Computed values

Within PBE, cubic ordered BaZr0.5Ti0.5O3 (Fm-3m, #225) (remark: doubtful: it includes the strain energy of another functional's geometry) is found to have a relative total energy (Pmm2 phase taken as zero) of -3.85 meV atom⁻¹.